{"compound": "LiNb₆Cl₁₉", "space_group": "Pmma", "system": "H interstitial, Δμ at the growth limit of lowest defect ΔH_f", "method": "r2SCAN+rVV10 with HSE06 band edges", "energy of formation for net charge +1 with the electron chemical potential at the VBM [eV]": 0.55, "energy of formation for net charge 0 with the electron chemical potential at the VBM [eV]": 1.40, "energy of formation for net charge -1 with the electron chemical potential at the VBM [eV]": 2.94}
{"compound": "NaCl-type AgF(311) slab", "system": "a half layer of F termination above Ag", "method": "DFT-r2SCAN", "surface relaxation Δz of the outer F atoms (relative to the slab center, outward positive) [Å]": -0.41}
{"compound": "La₃Au₃Sb₄(211) slab", "space_group": "I-43d", "system": "Sb termination above La", "method": "r2SCAN+rVV10", "vacuum work function [eV]": 3.77}
{"compound": "BaY2Zn3", "space_group": "P4/mmm", "system": "Ba and Y on each other's sites, charge: 0", "method": "DFT-r2SCAN", "energy cost of swapping two nearby atoms [eV]": 1.22}